Calculated properties

Q: What does r2SCAN+rVV10 give for Ca3AsP in P21/c, monoclinic (at 300 K)?
A: The frequency below which heat is carried in 100 nm grains (50%) is 66 cm-1 and the frequency below which heat is carried in 100 nm grains (90%) is 190 cm-1.

Task: estimate the r2SCAN+U result for MnCrSb2O8 in Cmmm, orthorhombic (at 300 K).
Answer: frequency below which heat is carried in 100 nm grains (50%) 141 cm-1 and frequency below which heat is carried in 100 nm grains (90%) 308 cm-1

Task: estimate the DFT-r2SCAN result for Ru4Si3 in Pnma (at 300 K).
Answer: frequency below which heat is carried in 100 nm grains (50%) 81 cm-1 and frequency below which heat is carried in 100 nm grains (90%) 199 cm-1

Q: What does r2SCAN+rVV10 give for ZnGa2Te2Se2 in P1 (at 600 K)?
A: The frequency below which heat is carried in 100 nm grains (50%) is 43 cm-1 and the frequency below which heat is carried in 100 nm grains (90%) is 78 cm-1.

Task: estimate the r2SCAN+rVV10 result for Cd4Te2SeS in I-42m (at 300 K).
Answer: frequency below which heat is carried in 100 nm grains (50%) 32 cm-1 and frequency below which heat is carried in 100 nm grains (90%) 87 cm-1

Task: estimate the r2SCAN+U+rVV10 result for VOBr in Pmmn (at 300 K).
Answer: frequency below which heat is carried in 100 nm grains (50%) 111 cm-1 and frequency below which heat is carried in 100 nm grains (90%) 405 cm-1

Task: estimate the r2SCAN+U result for BaV(SO4)2 in R-3 (at 600 K).
Answer: frequency below which heat is carried in 100 nm grains (50%) 58 cm-1 and frequency below which heat is carried in 100 nm grains (90%) 192 cm-1

Task: estimate the r2SCAN+rVV10 result for PbCl2-type EuCl2 (at 300 K).
Answer: frequency below which heat is carried in 100 nm grains (50%) 37 cm-1 and frequency below which heat is carried in 100 nm grains (90%) 133 cm-1

Q: What does DFT-r2SCAN give for MgP2 in P43212, tetragonal (at 600 K)?
A: The frequency below which heat is carried in 100 nm grains (50%) is 69 cm-1 and the frequency below which heat is carried in 100 nm grains (90%) is 166 cm-1.

Task: estimate the DFT-r2SCAN result for Lu2Si2O7 in P21/c (at 600 K).
Answer: frequency below which heat is carried in 100 nm grains (50%) 65 cm-1 and frequency below which heat is carried in 100 nm grains (90%) 371 cm-1

Task: estimate the DFT-r2SCAN result for GaP in P42/mnm (at 300 K).
Answer: frequency below which heat is carried in 100 nm grains (50%) 92 cm-1 and frequency below which heat is carried in 100 nm grains (90%) 161 cm-1

Q: What does DFT-r2SCAN give for sodalite (Na4Al3Si3O12Cl) (at 300 K)?
A: The frequency below which heat is carried in 100 nm grains (50%) is 62 cm-1 and the frequency below which heat is carried in 100 nm grains (90%) is 299 cm-1.

Q: What does DFT-r2SCAN give for Sr2ScAlS5 in Cmc21 (at 300 K)?
A: The frequency below which heat is carried in 100 nm grains (50%) is 74 cm-1 and the frequency below which heat is carried in 100 nm grains (90%) is 214 cm-1.

Q: What does DFT-r2SCAN give for Ca2P2S6 in P21/c (at 300 K)?
A: The frequency below which heat is carried in 100 nm grains (50%) is 51 cm-1 and the frequency below which heat is carried in 100 nm grains (90%) is 143 cm-1.

Q: What does DFT-r2SCAN give for PdAu2O4 in P4/ncc, tetragonal (at 600 K)?
A: The frequency below which heat is carried in 100 nm grains (50%) is 77 cm-1 and the frequency below which heat is carried in 100 nm grains (90%) is 168 cm-1.

Task: estimate the DFT-r2SCAN result for Cs2B12H12 in Fm-3, cubic (at 300 K).
Answer: frequency below which heat is carried in 100 nm grains (50%) 27 cm-1 and frequency below which heat is carried in 100 nm grains (90%) 52 cm-1